First-principles data

Task: estimate the HISS result for the Pt_Ga defect in Ga1 In1 O4 Zn1 (space group P2/m, monoclinic) (ordered cation arrangement, net magnetization 0 μB (q = +1), 1 μB (q = 0)).
Answer: mass-weighted displacement ΔQ between the charge states (+1/0) 2.30 amu^½ Å and largest displacement of an atom between the charge states (+1/0) 0.24 Å

Task: estimate the rev-vdW-DF2 result for the splitting of adsorbed cyclo[CH(SiH2)CHCHCHCH] into surface-bound Cp and SiH2 fragments on the RhSi(011) slab terminated by silicon (MnP-type phase, cell edges b < a < c).
Answer: Si-C distance in the transition state (breaking bond) 2.32 Å, magnitude of the transition state's imaginary frequency (rigid slab) 219 cm-1, net Bader charge on the adsorbate in the transition state -0.13 e and zero-point correction to the forward barrier -0.02 eV

Task: estimate the r²SCAN on r²SCAN+rVV10 geometries result for an m-Hf0.5Zr0.5O2 (-111) slab in vacuum (P21/c, 6 cation layers) (Hf and Zr in alternate planes, bare, doped with 1 Ti for Hf per 44 Å² cell, dopants in the outermost cation layer) (remark: not checked against measurements).
Answer: solution energy (taking up rutile TiO2 and giving off monoclinic HfO2) 0.076 eV per Ti and change on doping in the vacuum-level step (face near the dopants minus far face) 0.18 eV

Task: estimate the r²SCAN+rVV10//rev-vdW-DF2 result for the transfer of one oxygen atom from adsorbed PtO(acac) to the Pt(111) surface to leave adsorbed Pt(acac) (acac: acetylacetonate) (remark: this method puts whole depositions too far uphill).
Answer: reaction energy (each species adsorbed separately) -0.05 eV

Q: What does PBEsol on rescaled r²SCAN geometries give for the V_C–H complex in C1 N1 Ti2 (space group I4_1/amd, tetragonal) (H with 6 NN Ti, one host atom moved: N_N → N_C, incl. E_f of the vacancy, H relative to H2(g), removed C relative to pure C) (remark: not checked against measurements)?
A: The solution energy (without zero-point energy) is 0.19 eV and the solution energy (with zero-point energy from r2SCAN) is 0.21 eV.

Q: What does transition-state theory with Eckart tunneling on PBE0-D3(BJ)//ωB97X-D3(BJ) give for the gas-phase reaction HfCl4 + SiF(OH)(OSiH3)2 → Hf(OSiF(OSiH3)2)Cl3 + HCl (second reactant: a molecular model of a silanol beside a fluoride; surface modeled: silica) (remark: not checked against measurements; another of the model's groups binds in the highest saddle, which may lie too low; overstated, as the saddle lies below the reactants)?
A: The log10 of the rate constant in cm³ molecule⁻¹ s⁻¹ (100 °C, high-pressure limit) is -15.7, the log10 of the rate constant in cm³ molecule⁻¹ s⁻¹ (200 °C, high-pressure limit) is -15.9, the log10 of the rate constant in cm³ molecule⁻¹ s⁻¹ (300 °C, high-pressure limit) is -15.9 and the log10 of the rate constant in cm³ molecule⁻¹ s⁻¹ (400 °C, high-pressure limit) is -15.9.

Q: What does RPBE on r²SCAN geometries give for Al on W's site in amorphous W2C (mean over sites) (remark: not checked against measurements; a learned potential made the glass; only 1 site gave a value; sites were chosen for an easy hop of the host's atom)?
A: The binding energy to a neighbouring W vacancy (positive if they attract) is -0.75 eV, the barrier to hop into a neighbouring W vacancy is 0.48 eV and the activation energy of the vacancy hop relative to W's own (barrier difference less binding) is 0.25 eV.

Task: estimate the scalar-relativistic CCSD(T) result for an isolated neutral S–Ti atom pair (state: lowest found, energy reference: free atoms) (remark: not checked against measurements).
Answer: interaction energy (0.15 Å apart) 12027.5 eV, interaction energy (0.2 Å apart) 6899.4 eV, interaction energy (0.25 Å apart) 4417.5 eV, interaction energy (0.3 Å apart) 2969.6 eV, interaction energy (0.35 Å apart) 2024.1 eV and interaction energy (0.4 Å apart) 1427.0 eV

Task: estimate the r²SCAN-D4//ωB97X-D3(BJ) result for the TiO + Cl⁻ channel of DEA to gaseous TiOCl (remark: not checked against measurements).
Answer: thermochemical threshold energy at 0 K 0.99 eV

Task: estimate the rev-vdW-DF2//r²SCAN+rVV10 result for GaMe3 adsorbed on bare rutile SnO2(110) (not dissociated, surface concentration 0.78E14 cm-2) (remark: not checked against measurements; depends on the slab's thickness; at best metastable, as a reacted form is lower in r2SCAN+rVV10).
Answer: adsorption energy (negative if bound) -0.95 eV

Task: estimate the r²SCAN-D4//ωB97X-D3(BJ) result for the gas-phase dissociative electron attachment e⁻ + HfF4(OMe2) → HfF4⁻ + Me2O (remark: not checked against measurements).
Answer: thermochemical threshold energy at 0 K 0.46 eV

Task: estimate the harmonic transition-state theory on RPBE//rev-vdW-DF2 result for the AlH(CH3)2F* + TaF4* → Ta(CH3)F4* + AlH(CH3)F* step on the (110) surface of Al3Ta with Al termination.
Answer: log10 of the forward rate constant in s⁻¹ (200 °C, per site at unit coverages) -10.5, log10 of the forward rate constant in s⁻¹ (300 °C, per site at unit coverages) -6.9, log10 of the forward rate constant in s⁻¹ (400 °C, per site at unit coverages) -4.3 and log10 of the backward rate constant in s⁻¹ (300 °C, per site at unit coverages) -2.5